1. the gas-phase reaction CoH(PF3)4 → CoH(PF3)3 + PF3: a collision-limit estimate on CCSD(T)//PBE0-D3(BJ) with Lindemann falloff (remark: not checked against measurements) log10 of an upper bound on the rate constant in s⁻¹ (300 °C, in 100 Pa of N2) 1.6
2. pre-reaction complex of the gas-phase oxidative addition Ru(CH2CHCHCH2)(CO)2 + H2O → RuH(CH2CHCHCH2)(OH)(CO)2, singlet: PW6B95-D3(BJ)//ωB97X-D3(BJ) (remark: not checked against measurements) enthalpy at 298 K relative to the separated reactants -47.0 kJ/mol
3. an Al vacancy near the interface of pseudomorphic Al0.25Ga0.75N on GaN(0001), 3.5 Å into the Al0.25Ga0.75N from interface 2, the N face, (000-1), of GaN against Al0.25Ga0.75N, at a site bonded to 4 N: TASK (remark: one site in one model; a broken-symmetry spin state; the same calculation in HSE06 missed its lab check) effective correlation energy U (charge 0) 0.88 eV
4. H2 dissociation (H2* → 2 H*) on Mo(321) with 2.4 preadsorbed Cp ligands per nm², 1.67 nm² cell: harmonic transition-state theory on optB88-vdW//rev-vdW-DF2 (remark: the same calculation in rev-vdW-DF2 missed its lab check on clean surfaces' barriers; the layer has a lower arrangement that the search missed) log10 of the forward rate constant in s⁻¹ (200 °C) 11.9, log10 of the forward rate constant in s⁻¹ (300 °C) 12.1, log10 of the forward rate constant in s⁻¹ (400 °C) 12.2, log10 of the backward rate constant in s⁻¹ (300 °C, per site at unit coverages) 4.9, log10 of the reaction probability per collision from the gas (300 °C, if the layer doesn't block it) -0.1